Simulation summary

Q: What does DFT (PBE) give for Fe<sub>6</sub>ZnHgC<sub>2</sub> in Fm-3m (remark: doubtful)?
A: The energy relative to the composition-weighted average of Fe<sub>3</sub>ZnC and Fe<sub>3</sub>HgC in their Pm-3m forms is 13.98 meV atom⁻¹.